{"formula": "In4GaSb2As3", "sg": "Cm", "xc": "DFT (PBE)", "remark": "doubtful: it includes the strain energy of another functional's geometry", "E_mix (ref. In4GaSb5 and In4GaAs5, both Imm2) [meV/atom]": 9.708}